r2SCAN+rVV10 run on S/CoSi2(111) (Si-Co-Si trilayer termination) at 8.2 S nm⁻², from the clean surface, 1.10 nm² supercell (remark: a rebuilt layer, which a real surface needn't reach; from a provisional projection) finished: mean ICOHP per S-Si bond, added S with 2 Si neighbors = -6.04 eV, average S–Si ICOBI of added S atoms coordinated to 2 Si = 0.87